{"formula": "R-3m SrSn2As2(0001) on Pnnm CaCl2(010)", "xc": "r2SCAN+rVV10", "remark": "this method failed a lab check: work of separation", "work of separation [J/m2]": 0.15}
{"formula": "NbPd3 on top of InP(001)", "xc": "r²SCAN", "interface energy per unit area [J/m2]": 0.34}
{"formula": "GeSe(100) grown on Ga4GeO8(20-1)", "xc": "r2SCAN+rVV10 with HSE06 band edges", "valence band discontinuity ΔEv (positive if higher in GeSe) [eV]": 4.31, "conduction band discontinuity ΔEc (positive if higher in GeSe) [eV]": 1.40}
{"formula": "Sr-terminated SrHfO3(010)/Ti(0001) interface", "xc": "r2SCAN+rVV10", "remark": "this method failed a lab check: a work of adhesion's change between two substrates", "work of separation [J/m2]": 1.82, "work of adhesion (limited to the metal's work of cohesion) [J/m2]": 1.82, "θc [deg]": 104}
{"formula": "interstitial F at the Er3Si5(11-21)/Si(001) interface", "case": "1.69×10¹⁴ per cm²", "xc": "HSE06", "remark": "a lone dopant may differ; an idealized interface; the same calculation in r2SCAN failed its lab check", "electron Schottky barrier height [eV]": 0.79, "ΦBp [eV]": 0.36}
{"formula": "film of a-Zr0.9Zn0.1O1.9 on GaN", "xc": "r2SCAN with hybrid band edges", "remark": "a learned potential made the glass", "hole barrier height [eV]": 1.062}
{"formula": "NbIr(100) on a monoclinic Al2O3(100) substrate", "xc": "r2SCAN+rVV10", "remark": "this method failed a lab check: work of separation", "work of separation [J/m2]": 1.38}
{"formula": "As substituting for Ge or Si at the SiO2/Si0.5Ge0.5(001) interface", "case": "0.81×10¹⁴ per cm²", "xc": "r²SCAN", "remark": "includes band bending; an idealized interface; this method failed its lab check", "ΔV_dopant (electron energy, SiO2 − Si0.5Ge0.5) [eV]": -0.45}
{"formula": "CuAl2 on top of CdS(0001)", "xc": "r²SCAN", "interface energy per unit area [J/m2]": 0.15}
{"formula": "Pd2As on top of BeTe(110)", "xc": "r²SCAN", "interface energy per unit area [J/m2]": 0.88}
{"formula": "crystalline Ti3MoN4–a-HfO2 interface, with 2 interfacial O atoms per nm²", "xc": "r²SCAN", "remark": "a learned potential made the glass", "vacuum work function of the electrode cleaved from the insulator [eV]": 4.757, "unrelaxed interfacial separation energy per unit area [J/m2]": 3.170}
{"formula": "Cd substituting for Al, Ga or In at the In0.5Al0.5P/In0.5Ga0.5P(001) interface", "case": "1.55×10¹⁴ per cm²", "xc": "HSE06", "dopant energy on the Ga sublattice deep inside In0.5Ga0.5P, relative to the primary interface site [eV]": -0.02, "relative energy E_rel at the gallium site in the 4th atomic plane of In0.5Ga0.5P (main interface site as reference) [eV]": 0.00, "energy change on moving the impurity from the main interface site to the Ga site in the second atomic layer of In0.5Ga0.5P [eV]": 0.01, "dopant energy on the Al sublattice deep inside In0.5Al0.5P, relative to the primary interface site [eV]": 0.10}